Relaxed structures from a DFT study of the etch step (*Si)SiBr3 + Br(g) → *Si• + SiBr4(g) (Br• breaking the last Si-Si back bond; once the site has reacted with 2 HBr) on Si(111), with one H on each top Si atom

They can include metastable forms and reference structures, such as a clean host or a free molecule. Learned potentials proposed many of the starting structures, and made any amorphous part.

A slab (Br2H18Si54), relaxed in r2SCAN+rVV10 with the first 27 atoms held:
74
Lattice="11.531 0 0 -5.7655 9.9861 0 0 0 25" pbc="T T F"
H 1.922 1.11 6
H 5.765 1.11 6
H 9.609 1.11 6
H 0 4.438 6
H 3.844 4.438 6
H 7.687 4.438 6
H -1.922 7.767 6
H 1.922 7.767 6
H 5.766 7.767 6
Si 1.922 1.11 7.496
Si 5.765 1.11 7.496
Si 9.609 1.11 7.496
Si 0 4.438 7.496
Si 3.844 4.438 7.496
Si 7.687 4.438 7.496
Si -1.922 7.767 7.496
Si 1.922 7.767 7.496
Si 5.766 7.767 7.496
Si 0 0 8.28
Si 3.844 0 8.28
Si 7.687 0 8.28
Si -1.922 3.329 8.28
Si 1.922 3.329 8.28
Si 5.766 3.329 8.28
Si -3.844 6.657 8.28
Si 0 6.657 8.28
Si 3.844 6.657 8.28
Si 3.858 0.042 10.647
Si 11.515 0.001 10.625
Si 5.757 3.334 10.639
Si 9.602 3.314 10.624
Si 0.043 6.648 10.647
Si 3.842 6.647 10.639
Si -3.804 6.681 10.57
Si 1.913 9.981 10.629
Si 1.914 3.324 10.657
Si -1.912 5.549 11.338
Si 5.823 5.581 11.321
Si -3.836 8.885 11.339
Si -0.013 2.211 11.44
Si 7.673 2.212 11.417
Si -0.005 8.873 11.426
Si 3.831 8.866 11.417
Si 3.833 2.262 11.524
Si 1.953 5.515 11.523
Si -1.991 5.548 13.649
Si 5.845 5.59 13.638
Si -3.88 8.814 13.651
Si -0.045 2.193 13.798
Si 7.646 2.194 13.769
H 4.551 4.84 13.813
Si 3.802 8.85 13.769
Si -0.032 8.857 13.779
Si 3.768 2.156 13.933
Si 1.833 5.512 13.933
Si 1.834 0.966 14.525
Si 9.561 1.079 14.539
Si -0.165 4.433 14.525
Si 7.676 4.422 14.482
Si -1.973 7.736 14.479
Si 5.745 7.759 14.483
Si 5.746 1.078 14.593
Si 1.885 7.763 14.592
Si 3.26 4.099 15.228
H 1.787 0.709 15.989
H 9.558 1.077 16.034
H -0.414 4.521 15.987
H 7.763 4.494 15.968
H -2.024 7.705 15.972
H 5.851 7.798 15.969
H 5.822 1.041 16.084
H 1.893 7.846 16.084
Br 4.799 4.982 16.633
Br 1.957 3.35 16.954

A slab (Br3H19Si54), relaxed in r2SCAN+rVV10 with the first 27 atoms held:
76
Lattice="11.531 0 0 -5.7655 9.9861 0 0 0 25" pbc="T T F"
H 1.922 1.11 6
H 5.765 1.11 6
H 9.609 1.11 6
H 0 4.438 6
H 3.844 4.438 6
H 7.687 4.438 6
H -1.922 7.767 6
H 1.922 7.767 6
H 5.766 7.767 6
Si 1.922 1.11 7.496
Si 5.765 1.11 7.496
Si 9.609 1.11 7.496
Si 0 4.438 7.496
Si 3.844 4.438 7.496
Si 7.687 4.438 7.496
Si -1.922 7.767 7.496
Si 1.922 7.767 7.496
Si 5.766 7.767 7.496
Si 0 0 8.28
Si 3.844 0 8.28
Si 7.687 0 8.28
Si -1.922 3.329 8.28
Si 1.922 3.329 8.28
Si 5.766 3.329 8.28
Si -3.844 6.657 8.28
Si 0 6.657 8.28
Si 3.844 6.657 8.28
Si 9.609 3.32 10.606
Si 3.844 6.64 10.636
Si -3.845 6.674 10.596
Si 0.004 6.673 10.596
Si 1.927 9.976 10.625
Si 5.76 9.976 10.625
Si 3.844 0.064 10.686
Si 1.932 3.327 10.657
Si 5.756 3.328 10.657
Si -1.92 5.557 11.302
Si -0.005 2.211 11.391
Si 7.693 2.211 11.392
Si 1.898 5.551 11.411
Si 5.793 5.552 11.41
Si -3.838 8.879 11.399
Si -0.004 8.878 11.399
Si 3.844 8.856 11.418
Si 3.844 2.293 11.628
Si -1.92 5.544 13.601
Si -0.024 2.181 13.726
Si 7.713 2.181 13.728
Si -3.872 8.778 13.735
Si 0.029 8.782 13.735
Si 1.808 5.502 13.757
Si 5.882 5.498 13.755
Si 3.844 8.809 13.77
Si 3.843 2.044 14.139
H 2.959 4.677 14.191
H 4.735 4.664 14.183
Si 9.611 1.049 14.509
Si -0.113 4.403 14.463
Si 7.806 4.403 14.463
Si -1.92 7.711 14.485
Si 1.934 7.691 14.545
Si 5.753 7.687 14.546
Si 1.798 0.963 14.557
Si 5.89 0.965 14.558
H -0.357 4.47 15.928
H 8.051 4.472 15.928
H 1.537 0.876 16.02
H 6.151 0.875 16.021
H 9.611 1.089 16.004
H -1.92 7.638 15.978
H 1.902 7.732 16.038
H 5.787 7.728 16.038
Si 3.844 2.974 16.396
Br 2.107 4.137 17.15
Br 5.59 4.127 17.144
Br 3.841 1.126 17.675

A slab (Br3H19Si54), relaxed in r2SCAN+rVV10 with the first 27 atoms held:
76
Lattice="11.531 0 0 -5.7655 9.9861 0 0 0 25" pbc="T T F"
H 1.922 1.11 6
H 5.765 1.11 6
H 9.609 1.11 6
H 0 4.438 6
H 3.844 4.438 6
H 7.687 4.438 6
H -1.922 7.767 6
H 1.922 7.767 6
H 5.766 7.767 6
Si 1.922 1.11 7.496
Si 5.765 1.11 7.496
Si 9.609 1.11 7.496
Si 0 4.438 7.496
Si 3.844 4.438 7.496
Si 7.687 4.438 7.496
Si -1.922 7.767 7.496
Si 1.922 7.767 7.496
Si 5.766 7.767 7.496
Si 0 0 8.28
Si 3.844 0 8.28
Si 7.687 0 8.28
Si -1.922 3.329 8.28
Si 1.922 3.329 8.28
Si 5.766 3.329 8.28
Si -3.844 6.657 8.28
Si 0 6.657 8.28
Si 3.844 6.657 8.28
Si 9.609 3.307 10.629
Si -3.819 6.662 10.592
Si -0.021 6.658 10.594
Si 3.844 6.65 10.63
Si 1.927 9.981 10.624
Si 5.76 9.982 10.624
Si 3.845 0.082 10.667
Si 1.93 3.325 10.662
Si 5.759 3.328 10.661
Si -3.826 8.878 11.343
Si -0.015 8.874 11.344
Si 0.004 2.208 11.433
Si 7.684 2.207 11.431
Si -1.922 5.53 11.382
Si 1.889 5.561 11.377
Si 5.803 5.564 11.371
Si 3.844 8.864 11.419
Si 3.845 2.303 11.645
Si -1.929 5.504 13.718
Si 1.795 5.54 13.707
Si 5.886 5.541 13.7
Si -3.839 8.796 13.654
Si -0.004 8.792 13.656
Si 0.001 2.17 13.79
Si 7.686 2.167 13.787
Si 3.844 8.827 13.772
H 2.961 4.709 14.086
H 4.708 4.719 14.058
Si 3.846 2.132 14.181
Si 9.61 1.056 14.542
Si -0.055 4.399 14.525
Si 7.73 4.395 14.525
Si -1.922 7.721 14.468
Si 1.901 7.731 14.503
Si 5.789 7.733 14.499
Si 1.855 0.941 14.565
Si 5.835 0.937 14.564
H 1.667 0.637 16.007
H 6.03 0.635 16.004
H 9.609 1.062 16.037
H -0.091 4.483 16.013
H 7.762 4.476 16.014
H -1.923 7.765 15.962
H 1.79 7.804 15.988
H 5.903 7.805 15.984
Si 3.844 3.437 16.343
Br 3.869 5.657 16.666
Br 5.591 2.824 17.597
Br 2.062 2.867 17.569

A slab (Br3H19Si54), relaxed in r2SCAN+rVV10 with the first 27 atoms held:
76
Lattice="11.531 0 0 -5.7655 9.9861 0 0 0 27.5" pbc="T T F"
H 1.922 1.11 6
H 5.765 1.11 6
H 9.609 1.11 6
H 0 4.438 6
H 3.844 4.438 6
H 7.687 4.438 6
H -1.922 7.767 6
H 1.922 7.767 6
H 5.766 7.767 6
Si 1.922 1.11 7.496
Si 5.765 1.11 7.496
Si 9.609 1.11 7.496
Si 0 4.438 7.496
Si 3.844 4.438 7.496
Si 7.687 4.438 7.496
Si -1.922 7.767 7.496
Si 1.922 7.767 7.496
Si 5.766 7.767 7.496
Si 0 0 8.28
Si 3.844 0 8.28
Si 7.687 0 8.28
Si -1.922 3.329 8.28
Si 1.922 3.329 8.28
Si 5.766 3.329 8.28
Si -3.844 6.657 8.28
Si 0 6.657 8.28
Si 3.844 6.657 8.28
Si 9.609 3.32 10.606
Si 3.844 6.64 10.636
Si -3.845 6.675 10.596
Si 0.005 6.673 10.596
Si 1.927 9.976 10.625
Si 5.76 9.976 10.625
Si 3.844 0.064 10.686
Si 1.932 3.327 10.657
Si 5.756 3.329 10.657
Si -1.92 5.557 11.302
Si -0.005 2.212 11.391
Si 7.693 2.212 11.392
Si 1.899 5.551 11.411
Si 5.793 5.553 11.409
Si -3.838 8.879 11.399
Si -0.004 8.878 11.399
Si 3.844 8.856 11.418
Si 3.844 2.293 11.629
Si -1.919 5.544 13.601
Si -0.024 2.181 13.726
Si 7.713 2.181 13.727
Si -3.873 8.777 13.735
Si 0.028 8.783 13.735
Si 1.808 5.503 13.757
Si 5.882 5.498 13.754
Si 3.843 8.81 13.77
Si 3.842 2.044 14.139
H 2.959 4.679 14.194
H 4.736 4.661 14.18
Si 9.61 1.05 14.509
Si -0.113 4.403 14.463
Si 7.806 4.404 14.464
Si -1.92 7.711 14.486
Si 1.932 7.692 14.545
Si 5.752 7.687 14.546
Si 1.797 0.962 14.558
Si 5.89 0.966 14.559
H -0.358 4.471 15.928
H 8.05 4.473 15.928
H 1.535 0.874 16.02
H 6.152 0.875 16.021
H 9.611 1.09 16.004
H -1.92 7.638 15.978
H 1.901 7.733 16.038
H 5.785 7.728 16.039
Si 3.841 2.975 16.395
Br 5.586 4.131 17.141
Br 2.103 4.135 17.15
Br 3.842 1.127 17.672

A slab (Br4H19Si54, net moment 1 μB), relaxed in r2SCAN+rVV10 with the first 27 atoms held:
77
Lattice="11.531 0 0 -5.7655 9.9861 0 0 0 27.5" pbc="T T F"
H 1.922 1.11 6
H 5.765 1.11 6
H 9.609 1.11 6
H 0 4.438 6
H 3.844 4.438 6
H 7.687 4.438 6
H -1.922 7.767 6
H 1.922 7.767 6
H 5.766 7.767 6
Si 1.922 1.11 7.496
Si 5.765 1.11 7.496
Si 9.609 1.11 7.496
Si 0 4.438 7.496
Si 3.844 4.438 7.496
Si 7.687 4.438 7.496
Si -1.922 7.767 7.496
Si 1.922 7.767 7.496
Si 5.766 7.767 7.496
Si 0 0 8.28
Si 3.844 0 8.28
Si 7.687 0 8.28
Si -1.922 3.329 8.28
Si 1.922 3.329 8.28
Si 5.766 3.329 8.28
Si -3.844 6.657 8.28
Si 0 6.657 8.28
Si 3.844 6.657 8.28
Si 3.844 0.006 10.629
Si 7.691 0.001 10.631
Si 11.526 0.001 10.631
Si -1.922 3.33 10.626
Si 1.919 3.328 10.634
Si 5.769 3.328 10.633
Si 0.009 6.665 10.623
Si 3.844 6.651 10.639
Si 7.681 6.667 10.621
Si -0.003 2.219 11.42
Si 3.844 2.228 11.429
Si 7.691 2.22 11.419
Si 1.919 5.543 11.43
Si 5.773 5.544 11.424
Si -1.921 5.56 11.375
Si -3.845 8.884 11.415
Si 0.001 8.884 11.415
Si 3.844 8.87 11.422
Si -1.92 5.585 13.706
Si 3.842 2.141 13.762
Si -0.016 2.221 13.772
Si 7.704 2.222 13.771
Si 1.828 5.557 13.783
Si 5.86 5.552 13.775
Si -3.855 8.886 13.765
Si 0.006 8.892 13.764
Si 3.841 8.855 13.775
H 4.732 4.746 14.309
H 2.96 4.769 14.335
Si 1.904 1.118 14.544
Si 5.782 1.123 14.543
Si 9.609 1.089 14.535
Si -0.074 4.447 14.513
Si 7.764 4.447 14.512
Si -1.922 7.788 14.517
Si 1.911 7.768 14.548
Si 5.768 7.761 14.547
H 1.893 1.077 16.036
H 5.796 1.081 16.035
H 9.609 1.097 16.031
H -0.169 4.482 16.004
H 7.851 4.482 16.003
H -1.922 7.75 16.013
H 1.902 7.787 16.043
H 5.781 7.777 16.043
Br 5.574 3.955 17.63
Br 2.014 3.9 17.722
Br 3.866 0.966 18.64
Si 3.832 3.16 18.704
Br 3.88 3.833 20.79

A slab (Br4H19Si54, net moment 1 μB), relaxed in r2SCAN+rVV10 with the first 27 atoms held:
77
Lattice="11.531 0 0 -5.7655 9.9861 0 0 0 27.5" pbc="T T F"
H 1.922 1.11 6
H 5.765 1.11 6
H 9.609 1.11 6
H 0 4.438 6
H 3.844 4.438 6
H 7.687 4.438 6
H -1.922 7.767 6
H 1.922 7.767 6
H 5.766 7.767 6
Si 1.922 1.11 7.496
Si 5.765 1.11 7.496
Si 9.609 1.11 7.496
Si 0 4.438 7.496
Si 3.844 4.438 7.496
Si 7.687 4.438 7.496
Si -1.922 7.767 7.496
Si 1.922 7.767 7.496
Si 5.766 7.767 7.496
Si 0 0 8.28
Si 3.844 0 8.28
Si 7.687 0 8.28
Si -1.922 3.329 8.28
Si 1.922 3.329 8.28
Si 5.766 3.329 8.28
Si -3.844 6.657 8.28
Si 0 6.657 8.28
Si 3.844 6.657 8.28
Si 9.61 3.321 10.606
Si 3.844 6.641 10.636
Si -3.845 6.675 10.595
Si 0.004 6.672 10.597
Si 1.928 9.976 10.625
Si 5.76 9.977 10.626
Si 3.844 0.062 10.685
Si 1.931 3.328 10.657
Si 5.757 3.329 10.656
Si -1.922 5.558 11.304
Si -0.005 2.212 11.396
Si 7.694 2.212 11.391
Si 1.899 5.551 11.414
Si 5.793 5.554 11.408
Si -3.839 8.879 11.398
Si -0.004 8.877 11.399
Si 3.844 8.856 11.419
Si 3.844 2.292 11.622
Si -1.925 5.544 13.603
Si -0.026 2.184 13.733
Si 7.716 2.183 13.726
Si -3.874 8.778 13.734
Si 0.028 8.781 13.735
Si 1.805 5.505 13.761
Si 5.879 5.5 13.753
Si 3.843 8.811 13.771
Si 3.844 2.039 14.129
H 2.953 4.678 14.201
H 4.729 4.665 14.173
Si 9.61 1.05 14.514
Si -0.117 4.408 14.468
Si 7.8 4.404 14.468
Si -1.922 7.712 14.486
Si 1.933 7.693 14.549
Si 5.751 7.688 14.547
Si 1.798 0.962 14.557
Si 5.893 0.965 14.553
H -0.368 4.483 15.931
H 8.037 4.47 15.933
H 1.549 0.871 16.021
H 6.154 0.882 16.015
H 9.607 1.089 16.007
H -1.923 7.643 15.979
H 1.901 7.734 16.042
H 5.787 7.729 16.039
Si 3.837 2.999 16.368
Br 2.068 4.067 17.149
Br 5.556 4.149 17.146
Br 3.875 1.096 17.636
Br 3.769 2.241 20.319

A slab (Br4H19Si54, net moment 1 μB), relaxed in r2SCAN+rVV10 with the first 27 atoms held:
77
Lattice="11.531 0 0 -5.7655 9.9861 0 0 0 27.5" pbc="T T F"
H 1.922 1.11 6
H 5.765 1.11 6
H 9.609 1.11 6
H 0 4.438 6
H 3.844 4.438 6
H 7.687 4.438 6
H -1.922 7.767 6
H 1.922 7.767 6
H 5.766 7.767 6
Si 1.922 1.11 7.496
Si 5.765 1.11 7.496
Si 9.609 1.11 7.496
Si 0 4.438 7.496
Si 3.844 4.438 7.496
Si 7.687 4.438 7.496
Si -1.922 7.767 7.496
Si 1.922 7.767 7.496
Si 5.766 7.767 7.496
Si 0 0 8.28
Si 3.844 0 8.28
Si 7.687 0 8.28
Si -1.922 3.329 8.28
Si 1.922 3.329 8.28
Si 5.766 3.329 8.28
Si -3.844 6.657 8.28
Si 0 6.657 8.28
Si 3.844 6.657 8.28
Si 9.61 3.321 10.606
Si 3.844 6.641 10.636
Si -3.845 6.675 10.595
Si 0.004 6.672 10.597
Si 1.928 9.976 10.625
Si 5.76 9.977 10.626
Si 3.844 0.062 10.685
Si 1.931 3.328 10.657
Si 5.757 3.329 10.656
Si -1.921 5.558 11.304
Si -0.005 2.212 11.395
Si 7.694 2.212 11.392
Si 1.899 5.551 11.413
Si 5.793 5.553 11.408
Si -3.839 8.879 11.398
Si -0.004 8.877 11.399
Si 3.844 8.856 11.419
Si 3.844 2.292 11.623
Si -1.923 5.544 13.603
Si -0.026 2.184 13.731
Si 7.715 2.183 13.727
Si -3.874 8.777 13.734
Si 0.028 8.781 13.735
Si 1.806 5.505 13.76
Si 5.88 5.5 13.753
Si 3.843 8.811 13.771
Si 3.844 2.039 14.13
H 2.955 4.679 14.199
H 4.731 4.665 14.175
Si 9.61 1.05 14.514
Si -0.116 4.407 14.468
Si 7.801 4.404 14.468
Si -1.922 7.712 14.486
Si 1.933 7.693 14.549
Si 5.751 7.688 14.548
Si 1.797 0.962 14.556
Si 5.892 0.965 14.554
H -0.365 4.48 15.931
H 8.042 4.472 15.933
H 1.546 0.872 16.02
H 6.153 0.879 16.016
H 9.608 1.089 16.007
H -1.922 7.643 15.978
H 1.901 7.735 16.041
H 5.786 7.728 16.04
Si 3.838 3 16.37
Br 5.567 4.136 17.145
Br 2.079 4.082 17.152
Br 3.864 1.095 17.637
Br 3.812 2.267 20.303
